Q: What does PBEsol+SOC give for NaHSe in R3m?
A: The computed band gap is 2.25 eV.

Task: estimate the MS-B86bl result for zinc-blende gallium nitride in F4̄3m (under uniaxial strain of +1.5% in the [111] direction).
Answer: computed band gap 1.65 eV
As measured, unstrained GaN (zincblende, F-43m) has a band gap of 3.3 eV (low temperature).

Task: estimate the r2SCAN meta-GGA result for tetragonal lithium oxide in P4₂/mnm (under uniaxial strain of -0.75% in the [100] direction).
Answer: computed band gap 4.22 eV
In the lab, unstrained Li2O (Fm-3m) shows a band gap of 8.0 eV (single crystal).

Task: estimate the DFT (PBEsol) result for rhombohedral SrNiAu₂ in R3m.
Answer: computed band gap 0.00 eV

Task: estimate the HSE06 hybrid DFT result for rhombohedral ZnAlSbS in R3m.
Answer: computed band gap 0.64 eV

Q: What does r2SCAN meta-GGA give for hexagonal IrC in P6₃/mmc (at the lattice parameters of IrB)?
A: The computed band gap is 0.00 eV.

Task: estimate the TASK result for La2O3 in Pnma.
Answer: computed band gap 3.73 eV
In the lab, La2O3 (P-3m1) shows a band gap of 5.7 eV.

Q: What does DFT-LDA give for rhombohedral ScNi in R3̄m?
A: The computed band gap is 0.00 eV.

Task: estimate the HSE12 result for cubic zinc oxide in F4̄3m (applied [001]–[110] shear of +3.38%).
Answer: computed band gap 2.84 eV
In experiments on unstrained ZnO (zinc blende, F-43m), the band gap is 3.27 eV.

Task: estimate the vdW-DF2 result for trigonal Al₃NPAs in P3m1 (under uniaxial strain of +2% in the [11̄00] direction).
Answer: computed band gap 0.00 eV

Task: estimate the HSE06 hybrid DFT result for stannite-type Cu₂HgSiTe₄ (+1.6% [100] uniaxial strain, lateral dimensions fixed).
Answer: computed band gap 0.75 eV

Task: estimate the HSE06 hybrid DFT result for tetragonal Ca₂NiPtN in P4/mmm.
Answer: computed band gap 0.00 eV

Task: estimate the DFT-LDA result for tetragonal Sr₃MgAg₂ in P4/mmm.
Answer: computed band gap 0.00 eV

Task: estimate the r2SCAN meta-GGA result for triclinic AgC₂SeSO₆F₆ in P1.
Answer: computed band gap 0.00 eV

Task: estimate the HSE06 hybrid DFT result for calcite lutetium borate in R3̄c.
Answer: computed band gap 6.97 eV

Q: What does HSE12s+SOC give for Ti2Mo3WC3 in P3m1?
A: The computed band gap is 0.00 eV.

Q: What does HSE06+D3(BJ) give for tetragonal ordered HgBr₀.₅I₀.₅ in P4₂cm?
A: The computed band gap is 0.00 eV.

Task: estimate the DFT (PBEsol) result for tetragonal Ta₄Au in I4/m ((110) biaxial strain, ε = -1%).
Answer: computed band gap 0.00 eV

Q: What does WC give for hexagonal lead telluride in P6₃/mmc ((112̄0) biaxial strain, ε = +2.4%) (remark: doubtful: the gap is so narrow that the bands may be crossed or inverted)?
A: The computed band gap is 0.07 eV.
When unstrained PbTe (phase not stated) is measured, the band gap is 0.29 eV (298 K, direct, at L, optical absorption).

Task: estimate the r2SCAN meta-GGA result for tetragonal Pd₃PtSi₂ in I4̄2d.
Answer: computed band gap 0.00 eV

Q: What does DFT (PBEsol) give for rhombohedral Cs₄ZnP₂ in R3̄m ((0001) biaxial strain, ε = +0.8%)?
A: The computed band gap is 0.86 eV.

Task: estimate the DFT-LDA result for rhombohedral PbSnSSe in R3m.
Answer: computed band gap 0.00 eV

Q: What does r2SCAN meta-GGA give for InAl7As5Bi3 in R3m?
A: The computed band gap is 0.20 eV.

Q: What does HSE06 hybrid DFT give for orthorhombic hafnium germanate in Pmmm?
A: The computed band gap is 3.00 eV.

Task: estimate the DFT-LDA result for rhombohedral KB₂SbO₆ in R3̄.
Answer: computed band gap 3.56 eV

Q: What does rev-vdW-DF2 give for rhombohedral zinc silicon nitride in R3m ((101̄0) biaxial strain, ε = -1%)?
A: The computed band gap is 0.66 eV.

Task: estimate the DFT-LDA result for monoclinic TlAu₂Sb in Pm.
Answer: computed band gap 0.00 eV

Q: What does DFT (PBEsol) give for orthorhombic W₂Ti in Cmcm?
A: The computed band gap is 0.00 eV.

Task: estimate the HISS result for CdS in P63mc.
Answer: computed band gap 2.57 eV
Experiment gives CdS (sphalerite, F-43m) a band gap of 2.42 eV (298 K).

Q: What does r2SCAN meta-GGA give for SrMgZnSi2 in I-4m2 (on the lattice of SrAgZnSi2)?
A: The computed band gap is 0.00 eV.

Task: estimate the DFT (PBEsol) result for tetragonal KN3 in I4/mcm (-2% uniaxial strain along [100]).
Answer: computed band gap 4.15 eV

Task: estimate the DFT (PBEsol) result for tetragonal TiMo in I4/mmm (at the lattice parameters of TiNb).
Answer: computed band gap 0.00 eV